formula; case; functional; remark; result
amorphous Ga2O3 (a-Ga2O3); "O vacancy (charge +1; the missing O was bonded to 3 Ga; nearest metals Ga at 1.6 Å, Ga at 1.9 Å, Ga at 2.3 Å, Ga at 3.0 Å and Ga at 3.7 Å)"; HSE06 on r2SCAN geometries; "not checked against measurements; a learned potential made the glass; this form is never the stable one in HSE06"; "square root of the second central moment of the full EPR spectrum due to In, Ga and H hyperfine interactions 83.9 mT; second-moment width √M2 of the full In, Ga and H ESR hyperfine envelope omitting the nucleus with the largest share of M2 14.4 mT; spin participation ratio (as a fraction of a cell of about 180 atoms) 0.031"
a-InGaZnO4 (cooling rate 270 K/ps); "interstitial H (charge 0; as H on metal; nearest metals Zn at 1.7 Å, In at 2.1 Å, Ga at 2.7 Å, Zn at 2.8 Å and Ga at 3.0 Å)"; LAK on r2SCAN geometries; "not checked against measurements; a learned potential made the glass; the structure isn't a minimum in HSE06; this form is never the stable one in HSE06"; "square root of the second central moment of the full EPR spectrum due to In, Ga and H hyperfine interactions 25.6 mT; second-moment width √M2 of the full In, Ga and H ESR hyperfine envelope omitting the nucleus with the largest share of M2 13.4 mT; spin participation ratio (as a fraction of a cell of about 170 atoms) 0.051"